Calculated properties

| Crystal | Space group | System | Method | Result |
|---|---|---|---|---|
| LiTi3O4 | No. 12 | (101) facet | r²SCAN | work function 1.99 eV |
| NiBeSi | Pnma | - | r²SCAN | phonon-limited resistivity at 300 K along the best direction in r2SCAN 13.62 μΩ cm; ratio of the highest to the lowest resistivity by direction in r2SCAN 1.47; phonon-limited resistivity at 77 K by Ziman's formula in r2SCAN 1.58 μΩ cm; rise of the phonon-limited resistivity with temperature at 300 K in r2SCAN 0.415 % per K; Drude lifetime of the electrons at 300 K in r2SCAN 21.0 fs; plasma energy in r2SCAN 3.81 eV |
| Mg6As3P | No. 164 | - | r2SCAN+rVV10 | net magnetic moment 0.00 μB per atom |
| BaAuO2 | No. 123 | - | r²SCAN | contrast of the reflectance between polarisations at 633 nm 52 points; redness a* less yellowness b* 45 |
| LaSbO4 | P21/c | wavelength: 213, thickness: 1200, diameter: 40, bias: 3, gap: HSE06, bands: semilocal | HSE06, with r2SCAN's spin-orbit correction | theoretical band gap in the photodiode 4.17 eV |
| SrZn2OTe2 | No. 160 | - | r²SCAN | formation energy -1.39 eV per atom |
| Nb5Se4 | No. 87 | - | r²SCAN | width of the hyperbolic range of photon energy 0.00 eV; chroma C* 2; lightness L* 76; redness a* 1; yellowness b* 2; least plasma energy over polarisations 2.78 eV |
| Cs4HgGa2GeTe8 | No. 9 | - | r²SCAN | shear modulus 7 GPa; Young's modulus 18 GPa |
| SrCaVMoO6 | No. 4 | - | r²SCAN | volume 11.7 Å³ per atom |
| SrCa3Al6O12 | R3m | - | r²SCAN | density 2.50 g/cm³; energy above competing phases 56 meV/atom; cohesive energy 6.06 eV/atom |
| NaGeS2 | No. 166 | - | r2SCAN+rVV10 | spin polarisation of the current, negative for the minority spin 0.00 %; root-mean-square Fermi velocity 4.24 10⁵ m/s; lowest plasma frequency of any direction 1.76 eV; resistivity times mean free path 19.2 10⁻¹⁶ Ω m²; resistivity times mean free path, along the best axis 14.6 10⁻¹⁶ Ω m²; resistivity times mean free path, along the worst axis 53.3 10⁻¹⁶ Ω m² |
| Cu9Sc5Se12 | No. 8 | - | r2SCAN+rVV10 | net magnetic moment 0.00 μB per atom |
| CuCdAlTe3 | No. 8 | - | AMSET without the carriers' screening of phonons (r2SCAN's bands fitted to HSE06's, with spin-orbit coupling) | share of polar phonons in the pure crystal's scattering of electrons at 300 K 95 %; ratio of the best axis's peak power factor with electrons at 300 K by AMSET to the worst axis's at that doping 2.5; peak power factor with electrons at 300 K by AMSET along the best axis 6.1 μW/(cm K²); conductivity with 10¹⁹ electrons per cm³ at 300 K by AMSET 407 S/cm; mobility with 10¹⁹ electrons per cm³ at 300 K by AMSET 254 cm²/(V s) |
| Cs4Te3SeS2 | No. 1 | - | r²SCAN | electronic permittivity by r2SCAN 5.66 |
| MgTe | Fm-3m | temperature: 900, bands: hse06, carriers: electrons, doping: 19 | perturbation theory (r2SCAN) | electronic permittivity, as AMSET was given it 7.5 |
| β-Hf2O(PO4)2 | - | (100) facet | r²SCAN | surface energy 0.64 J/m² |
| PbAs2Te4 | Pnma | - | r2SCAN+rVV10 | volume 30.4 Å³ per atom |
| ZnIr2Se4 | No. 227 | temperature: 300, mass of: Ir, mass: 102.9 | Boltzmann equation in r2SCAN, with Ir's mass set to 102.9 | mean lattice thermal conductivity at 300 K by the Boltzmann equation in r2SCAN, with one element's mass changed 16.04 W/(m K); lattice thermal conductivity in its best direction at 300 K by the Boltzmann equation in r2SCAN, with one element's mass changed 16.04 W/(m K); lattice thermal conductivity in its worst direction at 300 K by the Boltzmann equation in r2SCAN, with one element's mass changed 16.04 W/(m K); ratio of the best direction's lattice thermal conductivity to the worst's at 300 K by the Boltzmann equation in r2SCAN, with one element's mass changed 1.00; mean lattice thermal conductivity with one isotope of each element at 300 K by the Boltzmann equation in r2SCAN, with one element's mass changed 16.43 W/(m K); mean width of the phonons, as a share of their frequency, at 300 K by the Boltzmann equation in r2SCAN, with one element's mass changed 0.82 % |
| ZnGa2GeN4 | No. 36 | temperature: 300 | r²SCAN | lattice thermal conductivity in its best direction at 300 K by the Boltzmann equation in r2SCAN 101.93 W/(m K); mean lattice thermal conductivity with one isotope of each element at 300 K by the Boltzmann equation in r2SCAN 100.79 W/(m K); share of the heat-carrying phonons' scattering that is by four-phonon collisions at 300 K by the Boltzmann equation in r2SCAN 3.6 %; free path beyond which half of the heat is carried at 300 K by the Boltzmann equation in r2SCAN 528.3 nm; lattice thermal conductivity along a at 300 K by the Boltzmann equation in r2SCAN 89.03 W/(m K); lattice thermal conductivity along b at 300 K by the Boltzmann equation in r2SCAN 83.36 W/(m K) |
| Sr2Mg2Ta3Fe2Ni2Sb3As2S2 | No. 119 | - | r²SCAN | volume 19.9 Å³ per atom |
| Li17Mg5Pd7Ge7Te4 | No. 160 | - | r2SCAN+rVV10 | bulk modulus 57 GPa |
| TeS2O8 | C2 | - | HSE06 | theoretical band gap 5.00 eV |
| Pd6Zn5 | No. 139 | spin-orbit: if heavy | r²SCAN | phonon-limited resistivity at 300 K along the best direction 3.56 μΩ cm; ratio of the highest to the lowest resistivity by direction 1.30; phonon-limited resistivity at 77 K by Ziman's formula in r2SCAN, with any correction for spin-orbit coupling 0.76 μΩ cm; rise of the phonon-limited resistivity with temperature at 300 K in r2SCAN, with any correction for spin-orbit coupling 0.353 % per K; Drude lifetime of the electrons at 300 K in r2SCAN, with any correction for spin-orbit coupling 26.7 fs; plasma energy in r2SCAN, with any correction for spin-orbit coupling 6.61 eV |
| Hf2(O2)F6 | No. 65 | - | r2SCAN+rVV10 | density 6.34 g/cm³; energy above competing phases 262 meV/atom; cohesive energy 5.85 eV/atom |